{"compound": "ZrS₂", "space_group": "R3̄m, #166", "system": "2D sheet, 1 layer thick", "method": "LDA", "directionally averaged hole effective mass (harmonic mean) [mₑ]": 0.233}
{"compound": "In₃Ga₃S₂Te₄", "space_group": "Cm, #8", "system": "2D sheet, 3-layer stack", "method": "rVV10", "directionally averaged hole effective mass (harmonic mean) [mₑ]": 1.126}
{"compound": "Bi₄Se₄I₃Cl", "space_group": "Pm, #6", "method": "r2SCAN", "directionally averaged hole effective mass (harmonic mean) [mₑ]": 1.097}
{"compound": "YGaI₄", "space_group": "C2/m, #12", "system": "2D sheet, 2-layer stack", "method": "TASK", "directionally averaged hole effective mass (harmonic mean) [mₑ]": 0.567}
{"compound": "Hg2Mg5CdTe8", "space_group": "Pm", "method": "HSE06", "directionally averaged hole effective mass (harmonic mean) [mₑ]": 0.257}
{"compound": "K₂SrCr₂O₈", "space_group": "R3̄m, #166", "method": "HSE06", "remark": "doubtful", "directionally averaged hole effective mass (harmonic mean) [mₑ]": 2.723}
{"compound": "Y₂O₂BrI", "space_group": "P4mm, #99", "system": "2D sheet, 1 layer thick", "method": "LDA", "directionally averaged hole effective mass (harmonic mean) [mₑ]": 0.464}
{"compound": "In₂Al₃Ga₃P₆Sb₂", "space_group": "Cm, #8", "method": "r2SCAN", "remark": "doubtful: the gap is so narrow that the bands may be inverted", "directionally averaged hole effective mass (harmonic mean) [mₑ]": 0.245}
{"compound": "LiBa₂AlS₄", "space_group": "P2₁/m, #11", "method": "r2SCAN", "directionally averaged hole effective mass (harmonic mean) [mₑ]": 0.816}
{"compound": "SnPt₂Se₆", "space_group": "P3̄1m, #162", "system": "2D sheet, 2-layer stack", "method": "r²SCAN+D3(BJ)", "remark": "doubtful", "directionally averaged hole effective mass (harmonic mean) [mₑ]": 1.044}
{"compound": "Cs2TlCl5", "space_group": "I4mm", "method": "r2SCAN", "directionally averaged hole effective mass (harmonic mean) [mₑ]": 2.322}
{"compound": "Sr₃SiS", "space_group": "Imma, #74", "method": "r2SCAN", "directionally averaged hole effective mass (harmonic mean) [mₑ]": 1.304, "G_H [GPa]": 14.75, "E_Hill [GPa]": 38.65, "Poisson's ratio ν_H in the Hill approximation": 0.310, "longitudinal sound velocity v_l (polycrystalline) [km s⁻¹]": 4.140, "transverse sound velocity v_t of the polycrystalline aggregate [km s⁻¹]": 2.171}
{"compound": "Ir2Sb2SeS", "space_group": "P21", "method": "revTPSS", "remark": "doubtful", "directionally averaged hole effective mass (harmonic mean) [mₑ]": 0.403}
{"compound": "NaYSSe", "space_group": "R3m, #160", "method": "r2SCAN", "directionally averaged hole effective mass (harmonic mean) [mₑ]": 0.573}
{"compound": "Sn₂SeSO₁₀", "space_group": "C2, #5", "method": "PBEsol", "remark": "doubtful", "directionally averaged hole effective mass (harmonic mean) [mₑ]": 2.815}
{"compound": "Al₂SnTe", "space_group": "I4̄2d, #122", "method": "BEEF-vdW", "directionally averaged hole effective mass (harmonic mean) [mₑ]": 0.211, "G_H [GPa]": 22.62, "E_Hill [GPa]": 56.95, "elastic modulus C11 [GPa]": 59.74, "elastic modulus C12 [GPa]": 30.17, "elastic modulus C13 [GPa]": 28.15}
{"compound": "Mg₂SeI₂", "space_group": "R3̄m, #166", "system": "2D sheet, 2-layer stack", "method": "optB88-vdW", "directionally averaged hole effective mass (harmonic mean) [mₑ]": 0.478}
{"compound": "Cd₃SSeTe", "space_group": "Imm2, #44", "method": "PBEsol", "remark": "doubtful: it relaxed to a cell whose proportions differ from the given one's by over 8%", "directionally averaged hole effective mass (harmonic mean) [mₑ]": 0.146}
{"compound": "Sr₆SiGeO₂", "space_group": "Pmn2₁, #31", "method": "r2SCAN", "directionally averaged hole effective mass (harmonic mean) [mₑ]": 0.201, "Sr₃SiO–Sr₃GeO mixing energy (Pnma endmembers as reference) [meV per atom]": 0.005}
{"compound": "BeTlSbCl₆", "space_group": "P3, #143", "system": "2D sheet, 2-layer stack", "method": "HSE12s", "remark": "doubtful", "directionally averaged hole effective mass (harmonic mean) [mₑ]": 3.227}
{"compound": "NaBGeO4", "space_group": "I-4", "method": "LAK", "remark": "doubtful", "directionally averaged hole effective mass (harmonic mean) [mₑ]": 2.592}
{"compound": "SrAs₂Se₂S₂", "space_group": "P1, #1", "method": "PBEsol", "remark": "doubtful", "directionally averaged hole effective mass (harmonic mean) [mₑ]": 1.029}
{"compound": "KAg₂PSe₄", "space_group": "I4̄2m, #121", "method": "MS0", "directionally averaged hole effective mass (harmonic mean) [mₑ]": 0.536}
{"compound": "YAgS2", "space_group": "P-421m", "method": "BEEF-vdW", "directionally averaged hole effective mass (harmonic mean) [mₑ]": 0.715, "G_H [GPa]": 29.42, "E_Hill [GPa]": 76.29, "elastic modulus C11 [GPa]": 97.07, "elastic modulus C12 [GPa]": 51.11, "elastic modulus C13 [GPa]": 43.85}
{"compound": "Fr₂MgF₄", "space_group": "I4/mmm, #139", "method": "HISS", "remark": "doubtful", "directionally averaged hole effective mass (harmonic mean) [mₑ]": 1.773}
{"compound": "Bi₃SbS₂Se₂Te₂", "space_group": "Pm, #6", "method": "r²SCAN+D3(BJ)", "directionally averaged hole effective mass (harmonic mean) [mₑ]": 0.344, "Sb₂SSeTe–Bi₂SSeTe mixing energy (Pm endmembers as reference) [meV per atom]": -0.156}
{"compound": "NaLiC2N2", "space_group": "Pmc21", "method": "r2SCAN", "remark": "doubtful", "directionally averaged hole effective mass (harmonic mean) [mₑ]": 7.588}
{"compound": "PbHf₂ZrO₇", "space_group": "P2₁/m, #11", "method": "r2SCAN", "directionally averaged hole effective mass (harmonic mean) [mₑ]": 2.183, "PbZr₃O₇–PbHf₃O₇ mixing energy (P21/m endmembers as reference) [meV per atom]": -1.114}
{"compound": "TlAsS₂", "space_group": "P1̄, #2", "method": "LDA", "directionally averaged hole effective mass (harmonic mean) [mₑ]": 0.528}
{"compound": "Sn3S4Se2", "space_group": "C2/m", "system": "sheet, 1 layer", "method": "LDA", "directionally averaged hole effective mass (harmonic mean) [mₑ]": 0.385}
{"compound": "In2GaBNP3", "space_group": "P1", "method": "r2SCAN", "directionally averaged hole effective mass (harmonic mean) [mₑ]": 0.182, "G_H [GPa]": 59.50, "E_Hill [GPa]": 150.0, "Ga₃BNP₃–In₃BNP₃ mixing energy (Cm endmembers as reference) [meV per atom]": -3.761, "Poisson's ratio ν_H in the Hill approximation": 0.261, "longitudinal sound velocity v_l (polycrystalline) [km s⁻¹]": 6.103}
{"compound": "SiC", "space_group": "Cmc2₁, #36", "method": "GFN1-xTB (tight binding)", "directionally averaged hole effective mass (harmonic mean) [mₑ]": 0.923, "expt.": "SiC (α, hexagonal, P63mc): hole mass 1 m_e"}